r2SCAN predicts that the neutral point defect Va_Nb (site 4 of 4) in trigonal Nb4VC2N3 in P3m1 (40 atoms/cell) has an average outward breathing displacement of the defect's nearest neighbours of 0.111 Å and a maximum atomic displacement in the host lattice of 0.143 Å.
r2SCAN predicts that the neutral point defect v_Se in orthorhombic Rb2CoSe2 in Ibam (30 atoms/cell) (remark: not the ground state) has an average outward breathing displacement of the defect's nearest neighbours of 0.505 Å and a maximum atomic displacement in the host lattice of 0.523 Å.
r2SCAN gives the neutral point defect v_W in rhombohedral TaWMoP3 in R3 (24 atoms/cell) an average outward breathing displacement of the defect's nearest neighbours of -0.028 Å and a maximum atomic displacement in the host lattice of 0.065 Å.
PBEsol gives a neutral H vacancy (4-fold site) in ScCoH3 in Cmcm (40-atom cell) an average outward breathing displacement of the defect's nearest neighbours of 0.011 Å and a maximum atomic displacement in the host lattice of 0.090 Å.
PBEsol gives the neutral point defect v_Ga in monoclinic In6Ga in C2/m (28 atoms/cell) an average outward breathing displacement of the defect's nearest neighbours of -0.056 Å and a maximum atomic displacement in the host lattice of 0.093 Å.
r2SCAN predicts that a neutral Rh vacancy (site 1 of 4) in Mn2Rh9Cu in P4/mmm (48-atom cell) has an average outward breathing displacement of the defect's nearest neighbours of -0.036 Å and a maximum atomic displacement in the host lattice of 0.042 Å.
r2SCAN predicts that a neutral Ti vacancy (next to 2 C and 1 N) in Ti8C3N2 in C2/m (26-atom cell) has an average outward breathing displacement of the defect's nearest neighbours of 0.065 Å and a maximum atomic displacement in the host lattice of 0.100 Å.
r2SCAN gives the neutral point defect v_F in tetragonal BaGaSbF in P4/nmm (32 atoms/cell) an average outward breathing displacement of the defect's nearest neighbours of 0.186 Å and a maximum atomic displacement in the host lattice of 0.188 Å.
r2SCAN gives the neutral point defect v_W in C14 Be2W in P63/mmc (36 atoms/cell) an average outward breathing displacement of the defect's nearest neighbours of 0.024 Å and a maximum atomic displacement in the host lattice of 0.102 Å.
r2SCAN predicts that the neutral point defect Va_O (next to 2 Ti and 1 W) in monoclinic W2TiVO8 in P2/m (24 atoms/cell) (remark: not the ground state) has an average outward breathing displacement of the defect's nearest neighbours of 0.111 Å and a maximum atomic displacement in the host lattice of 0.164 Å.
r2SCAN gives the neutral point defect v_Sr (site 2 of 2) in trigonal Sr3HfAl2O9 in P-3m1 (45 atoms/cell) an average outward breathing displacement of the defect's nearest neighbours of 0.083 Å and a maximum atomic displacement in the host lattice of 0.101 Å.
r2SCAN gives the neutral point defect v_Sr (site 3 of 3) in monoclinic Sr5Ca2 in C2/m (28 atoms/cell) an average outward breathing displacement of the defect's nearest neighbours of -0.028 Å and a maximum atomic displacement in the host lattice of 0.177 Å.
r2SCAN gives a neutral Si vacancy (next to 3 C) in Si4C3Ge in Pmn21 (32-atom cell) (remark: doubtful: the result may have an error that comes from the set-up or the analysis) an average outward breathing displacement of the defect's nearest neighbours of 0.031 Å.
r2SCAN predicts that the neutral point defect v_Zn (site 1 of 2) in tetragonal Zn3Al in I4/mmm (32 atoms/cell) has an average outward breathing displacement of the defect's nearest neighbours of -0.044 Å and a maximum atomic displacement in the host lattice of 0.054 Å.
r2SCAN+rVV10 predicts that the neutral point defect v_Se (next to 2 Mn and 1 Sn) in monoclinic MnSnSe4 in C2/m (36 atoms/cell) has an average outward breathing displacement of the defect's nearest neighbours of 0.232 Å and a maximum atomic displacement in the host lattice of 0.261 Å.
r2SCAN predicts that the neutral point defect v_Sc in tetragonal ScFeSi in P4/nmm (24 atoms/cell) has an average outward breathing displacement of the defect's nearest neighbours of -0.005 Å and a maximum atomic displacement in the host lattice of 0.084 Å.